First-principles data

crystal & space group & system & theory & remark & result \\
\hline
Ca$_2$Zr$_3$O$_8$ & No. 12 & point defect Nb$_{Zr}$, site multiplicity 4, Wyckoff letter h, frac. coords 0 0.26 0.5 & r2SCAN with HSE06 band edges & - & zero-phonon line for hole capture in charge state 0 4.39 eV; Franck–Condon shift for hole capture at charge 0 1.18 eV; mean phonon energy ħω for hole capture at q = 0 71 meV; lower-bound Huang-Rhys factor for capture of a hole by the defect with charge 0 16.7; classical nonradiative hole-trapping barrier (defect charge 0 before capture) 2.17 eV; emission peak energy for radiative hole capture in charge state 0 3.21 eV \\
orthorhombic Y$_2$TiO$_5$ & - & point defect Ti$_{i}$ & r2SCAN with HSE06 band edges & further charges may be stable & zero-phonon line for hole capture in charge state +3 2.62 eV; Franck–Condon shift for hole capture at charge +3 1.00 eV; mean phonon energy ħω for hole capture at q = +3 70 meV; lower-bound Huang-Rhys factor for capture of a hole by the defect with charge +3 14.3; classical nonradiative hole-trapping barrier (defect charge +3 before capture) 0.66 eV; emission peak energy for radiative hole capture in charge state +3 1.63 eV \\
trirutile MgTa$_2$O$_6$ & - & point defect W$_{Ta}$ & r2SCAN with HSE06 band edges & - & zero-phonon line for hole capture in charge state 0 3.41 eV; Franck–Condon shift for hole capture at charge 0 1.12 eV; mean phonon energy ħω for hole capture at q = 0 80 meV; lower-bound Huang-Rhys factor for capture of a hole by the defect with charge 0 14.0; classical nonradiative hole-trapping barrier (defect charge 0 before capture) 1.18 eV; emission peak energy for radiative hole capture in charge state 0 2.29 eV \\
CaAlTaO$_5$ & No. 15 & point defect W$_{Ta}$ & r2SCAN with HSE06 band edges & further charges may be stable & zero-phonon line for hole capture in charge state 0 4.05 eV; Franck–Condon shift for hole capture at charge 0 1.22 eV; mean phonon energy ħω for hole capture at q = 0 85 meV; classical nonradiative hole-trapping barrier (defect charge 0 before capture) 1.64 eV; emission peak energy for radiative hole capture in charge state 0 2.83 eV; spectral width of the emission at room temperature (h⁺ capture, initial q = 0) 0.79 eV \\
zinc-blende Ge$_{0.5}$Si$_{0.5}$ & - & point defect Ni$_{Si}$ & hybrid DFT (HSE06) & further charges may be stable & zero-phonon transition energy for electron capture by the q = 0 defect 0.64 eV; structural relaxation energy after a defect of charge 0 captures an electron 0.18 eV; average phonon energy ⟨ħω⟩ for electron trapping at a defect of charge 0 28 meV; luminescence band maximum for radiative capture of an electron by the defect with charge 0 0.46 eV; PL FWHM (300 K, electron capture, initial charge 0) 0.24 eV \\
La$_2$GaN$_3$ & No. 15 & point defect Ga$_{La}$, 8f site at (0.24, 0.21, 0.85) & r2SCAN with HSE06 band edges & - & zero-phonon line for hole capture in charge state -1 2.03 eV; Franck–Condon shift for hole capture at charge -1 0.71 eV; mean phonon energy ħω for hole capture at q = -1 43 meV; lower-bound Huang-Rhys factor for capture of a hole by the defect with charge -1 16.6; classical nonradiative hole-trapping barrier (defect charge -1 before capture) 0.61 eV; emission peak energy for radiative hole capture in charge state -1 1.32 eV \\
RbBiCr$_4$O$_{14}$ & No. 14 & point defect Cr$_{i}$ & r2SCAN with HSE06 band edges & further charges may be stable & zero-phonon transition energy for electron capture by the q = +4 defect 1.84 eV; structural relaxation energy after a defect of charge +4 captures an electron 0.57 eV; average phonon energy ⟨ħω⟩ for electron trapping at a defect of charge +4 65 meV; lower-bound Huang-Rhys factor for capture of an electron by the defect with charge +4 8.8; classical energy barrier to non-radiative electron capture by the defect in charge state +4 0.70 eV; luminescence band maximum for radiative capture of an electron by the defect with charge +4 1.27 eV \\
diamond-cubic Ge & - & point defect Te$_{Ge}$ & hybrid DFT (HSE06) & further charges may be stable & zero-phonon line for hole capture in charge state +1 0.51 eV; Franck–Condon shift for hole capture at charge +1 0.15 eV; mean phonon energy ħω for hole capture at q = +1 26 meV; emission peak energy for radiative hole capture in charge state +1 0.37 eV; spectral width of the emission at room temperature (h⁺ capture, initial q = +1) 0.21 eV \\